Computed values

ferroelectric LiNbO3 [No. 161], Ba(Nb) by DFT (r2SCAN) → Q_Bader(Ba), q = +3 1.65 e, Q_Bader(Ba), q = +1 1.61 e, Q_Bader(Ba), q = -1 1.57 e, Q_Bader(Ba), q = -3 1.53 e